First-principles data

## W<sub>2</sub>PtNi [No. 47]
revTPSS results
remark: doubtful: it includes the strain energy of another functional's geometry
formation energy: -0.04 eV/atom

## ZrRuSi<sub>2</sub> [No. 26]
DFT (PBEsol) results
formation energy: -0.61 eV/atom

## I6Na2Pd [I4/mmm, #139]
r2SCAN meta-GGA results
formation energy: -0.79 eV/atom

## GeTe [No. 216]
DFT (PBE) results
formation energy: 0.16 eV/atom
experiment: GeTe (R3m): formation enthalpy -7.8 kcal/mol (298 K)